Ga1 Ho1 Ni1 [Pnma, #62] by DFT-r2SCAN -> ⟨q<sub>Bader</sub>⟩(Ho) 1.50 e, ⟨q<sub>Bader</sub>⟩(Ni) -0.97 e, ⟨q<sub>Bader</sub>⟩(Ga) -0.53 e
La1 P1 Pd3 [Aea2, #41] by DFT-r2SCAN -> ⟨q<sub>Bader</sub>⟩(La) 1.68 e, ⟨q<sub>Bader</sub>⟩(Pd) -0.44 e, ⟨q<sub>Bader</sub>⟩(P) -0.38 e
Co2 Pt1 [Pnma, #62] by DFT-r2SCAN -> ⟨q<sub>Bader</sub>⟩(Co) 0.38 e, ⟨q<sub>Bader</sub>⟩(Pt) -0.75 e
Al10 Ba3 O20 Pt1 [C2/m, #12] by DFT-r2SCAN -> ⟨q<sub>Bader</sub>⟩(Ba) 1.64 e, ⟨q<sub>Bader</sub>⟩(Pt) 1.59 e, ⟨q<sub>Bader</sub>⟩(Al) 2.57 e, ⟨q<sub>Bader</sub>⟩(O) -1.61 e
As1 Ca2 Ge3 Ni4 [P4mm, #99] by DFT-r2SCAN -> ⟨q<sub>Bader</sub>⟩(Ca) 1.41 e, ⟨q<sub>Bader</sub>⟩(Ni) -0.23 e, ⟨q<sub>Bader</sub>⟩(Ge) -0.38 e, ⟨q<sub>Bader</sub>⟩(As) -0.75 e
Y5Ru2Sn [I4/mcm] by DFT-r2SCAN -> ⟨q<sub>Bader</sub>⟩(Y) 1.39 e, ⟨q<sub>Bader</sub>⟩(Ru) -2.33 e, ⟨q<sub>Bader</sub>⟩(Sn) -2.26 e
Ag1 Ca2 Pd1 [P4/mmm, #123] by DFT-r2SCAN -> ⟨q<sub>Bader</sub>⟩(Ca) 1.34 e, ⟨q<sub>Bader</sub>⟩(Pd) -1.51 e, ⟨q<sub>Bader</sub>⟩(Ag) -1.16 e
Cl6 Fr2 Na1 Yb1 [Fm-3m, #225] by r²SCAN+rVV10 -> ⟨q<sub>Bader</sub>⟩(Fr) 0.89 e, ⟨q<sub>Bader</sub>⟩(Na) 0.88 e, ⟨q<sub>Bader</sub>⟩(Yb) 2.06 e, ⟨q<sub>Bader</sub>⟩(Cl) -0.79 e
Au1 Bi3 Ga1 [Ima2, #46] by r²SCAN+rVV10 -> ⟨q<sub>Bader</sub>⟩(Au) -0.75 e, ⟨q<sub>Bader</sub>⟩(Ga) 0.41 e, ⟨q<sub>Bader</sub>⟩(Bi) 0.11 e
Bi2 Cd1 Np1 O8 [Cmmm, #65] by DFT-r2SCAN -> ⟨q<sub>Bader</sub>⟩(Bi) 2.29 e, ⟨q<sub>Bader</sub>⟩(Cd) 1.38 e, ⟨q<sub>Bader</sub>⟩(Np) 2.82 e, ⟨q<sub>Bader</sub>⟩(O) -1.10 e
Al5 La2 Zn3 [P-4m2, #115] by DFT-r2SCAN -> ⟨q<sub>Bader</sub>⟩(La) 1.37 e, ⟨q<sub>Bader</sub>⟩(Zn) -0.92 e, ⟨q<sub>Bader</sub>⟩(Al) 0.00 e
Br8 Tl5 Y1 [P1, #1] by r²SCAN+rVV10 -> ⟨q<sub>Bader</sub>⟩(Tl) 0.68 e, ⟨q<sub>Bader</sub>⟩(Y) 2.11 e, ⟨q<sub>Bader</sub>⟩(Br) -0.69 e
Ba2TeI2 [P-3m1] by r²SCAN+rVV10 -> ⟨q<sub>Bader</sub>⟩(Ba) 1.47 e, ⟨q<sub>Bader</sub>⟩(Te) -1.42 e, ⟨q<sub>Bader</sub>⟩(I) -0.76 e
Cu1 Pr1 S2 [P2<sub>1</sub>/c, #14] by DFT-r2SCAN -> ⟨q<sub>Bader</sub>⟩(Pr) 1.94 e, ⟨q<sub>Bader</sub>⟩(Cu) 0.45 e, ⟨q<sub>Bader</sub>⟩(S) -1.20 e
La3HfSb5 [P63/mcm] by r²SCAN+rVV10 -> ⟨q<sub>Bader</sub>⟩(La) 1.50 e, ⟨q<sub>Bader</sub>⟩(Hf) 1.37 e, ⟨q<sub>Bader</sub>⟩(Sb) -1.17 e
Sr3Ga2Al3 [P63/mmc] by DFT-r2SCAN -> ⟨q<sub>Bader</sub>⟩(Sr) 1.26 e, ⟨q<sub>Bader</sub>⟩(Ga) -1.79 e, ⟨q<sub>Bader</sub>⟩(Al) -0.07 e